Computed values

## Si0.7La0.25Zr0.05O1.875 glass
r2SCAN+rVV10 results
remark: a learned potential made the glass
Cahill-Pohl lower limit to the thermal conductivity at 300 K: 0.89 W m-1 K-1
Cahill minimum lattice thermal conductivity κ_min at high temperature: 0.99 W m-1 K-1
longitudinal elastic wave speed: 4.95 km/s
shear-wave velocity VS: 2.74 km/s

## amorphous Ge5Te75Se20
r2SCAN+rVV10 results
remark: a learned potential made the glass; its conductivities tend to be high
Cahill-Pohl lower limit to the thermal conductivity at 300 K: 0.22 W m-1 K-1
Cahill minimum lattice thermal conductivity κ_min at high temperature: 0.23 W m-1 K-1
longitudinal elastic wave speed: 2.13 km/s
shear-wave velocity VS: 1.12 km/s

## In0.45Zn0.36Sn0.19O1.42 glass
r2SCAN+rVV10 results
remark: a learned potential made the glass
Cahill-Pohl lower limit to the thermal conductivity at 300 K: 0.92 W m-1 K-1
Cahill minimum lattice thermal conductivity κ_min at high temperature: 1.0 W m-1 K-1
longitudinal elastic wave speed: 5.08 km/s
shear-wave velocity VS: 2.53 km/s

## silicon-hydrogen glass (70 at.% Si and 30 at.% H, mass density 1.919 g cm⁻³)
r2SCAN+rVV10 results
remark: a learned potential made the glass
Cahill-Pohl lower limit to the thermal conductivity at 300 K: 0.98 W m-1 K-1
Cahill minimum lattice thermal conductivity κ_min at high temperature: 1.1 W m-1 K-1
longitudinal elastic wave speed: 6.24 km/s
shear-wave velocity VS: 3.66 km/s

## La0.44Hf0.28Sr0.28O1.5 glass
r2SCAN+rVV10 results
remark: a learned potential made the glass
Cahill-Pohl lower limit to the thermal conductivity at 300 K: 0.70 W m-1 K-1
Cahill minimum lattice thermal conductivity κ_min at high temperature: 0.76 W m-1 K-1
longitudinal elastic wave speed: 4.29 km/s
shear-wave velocity VS: 2.21 km/s

## Si0.71Ba0.29O1.71 glass
r2SCAN+rVV10 results
remark: a learned potential made the glass
Cahill-Pohl lower limit to the thermal conductivity at 300 K: 0.78 W m-1 K-1
Cahill minimum lattice thermal conductivity κ_min at high temperature: 0.85 W m-1 K-1
longitudinal elastic wave speed: 4.51 km/s
shear-wave velocity VS: 2.47 km/s

## Si–C–H glass (13 at.% Si, 61 at.% C and 26 at.% H, mass density 2.072 g cm⁻³)
r2SCAN+rVV10 results
remark: a learned potential made the glass
Cahill-Pohl lower limit to the thermal conductivity at 300 K: 1.7 W m-1 K-1
Cahill minimum lattice thermal conductivity κ_min at high temperature: 2.6 W m-1 K-1
longitudinal elastic wave speed: 9.35 km/s
shear-wave velocity VS: 5.31 km/s

## Hf0.75Ta0.2La0.05O2.075 glass
r2SCAN+rVV10 results
remark: a learned potential made the glass
Cahill-Pohl lower limit to the thermal conductivity at 300 K: 0.87 W m-1 K-1
Cahill minimum lattice thermal conductivity κ_min at high temperature: 0.95 W m-1 K-1
longitudinal elastic wave speed: 4.50 km/s
shear-wave velocity VS: 2.40 km/s

## Si–C–N–H glass (25 at.% Si, 42 at.% C, 28 at.% N and 5 at.% H, mass density 2.903 g cm⁻³)
r2SCAN+rVV10 results
remark: a learned potential made the glass; the alloy has partly unmixed
Cahill-Pohl lower limit to the thermal conductivity at 300 K: 1.7 W m-1 K-1
Cahill minimum lattice thermal conductivity κ_min at high temperature: 3.0 W m-1 K-1
longitudinal elastic wave speed: 11.0 km/s
shear-wave velocity VS: 6.34 km/s

## Si–B–N–H glass (60 at.% Si, 11 at.% B, 21 at.% N and 8 at.% H, mass density 2.279 g cm⁻³)
r2SCAN+rVV10 results
remark: a learned potential made the glass; the alloy has partly unmixed
Cahill-Pohl lower limit to the thermal conductivity at 300 K: 1.2 W m-1 K-1
Cahill minimum lattice thermal conductivity κ_min at high temperature: 1.5 W m-1 K-1
longitudinal elastic wave speed: 7.85 km/s
shear-wave velocity VS: 4.58 km/s

## Sb0.28Se0.52S0.2 glass
r2SCAN+rVV10 results
remark: a learned potential made the glass; its conductivities tend to be high
Cahill-Pohl lower limit to the thermal conductivity at 300 K: 0.28 W m-1 K-1
Cahill minimum lattice thermal conductivity κ_min at high temperature: 0.29 W m-1 K-1
longitudinal elastic wave speed: 2.35 km/s
shear-wave velocity VS: 1.25 km/s

## In0.14Ge0.29Te0.17Se0.4 glass
r2SCAN+rVV10 results
remark: a learned potential made the glass; its conductivities tend to be high
Cahill-Pohl lower limit to the thermal conductivity at 300 K: 0.31 W m-1 K-1
Cahill minimum lattice thermal conductivity κ_min at high temperature: 0.32 W m-1 K-1
longitudinal elastic wave speed: 2.58 km/s
shear-wave velocity VS: 1.43 km/s

## La0.45Te0.55O1.775 glass
r2SCAN+rVV10 results
remark: a learned potential made the glass
Cahill-Pohl lower limit to the thermal conductivity at 300 K: 0.57 W m-1 K-1
Cahill minimum lattice thermal conductivity κ_min at high temperature: 0.59 W m-1 K-1
longitudinal elastic wave speed: 3.37 km/s
shear-wave velocity VS: 1.84 km/s

## amorphous Al61Si25Ti14 oxide
r2SCAN+rVV10 results
remark: a learned potential made the glass
Cahill-Pohl lower limit to the thermal conductivity at 300 K: 1.3 W m-1 K-1
Cahill minimum lattice thermal conductivity κ_min at high temperature: 1.7 W m-1 K-1
longitudinal elastic wave speed: 7.28 km/s
shear-wave velocity VS: 4.04 km/s

## a-TiO₂–ZrO₂ (85 mol% TiO₂, 15 mol% ZrO₂)
r2SCAN+rVV10 results
remark: a learned potential made the glass
Cahill-Pohl lower limit to the thermal conductivity at 300 K: 1.2 W m-1 K-1
Cahill minimum lattice thermal conductivity κ_min at high temperature: 1.4 W m-1 K-1
longitudinal elastic wave speed: 6.35 km/s
shear-wave velocity VS: 3.34 km/s

## amorphous Ge33Te49S18
r2SCAN+rVV10 results
remark: a learned potential made the glass; its conductivities tend to be high
Cahill-Pohl lower limit to the thermal conductivity at 300 K: 0.27 W m-1 K-1
Cahill minimum lattice thermal conductivity κ_min at high temperature: 0.28 W m-1 K-1
longitudinal elastic wave speed: 2.39 km/s
shear-wave velocity VS: 1.31 km/s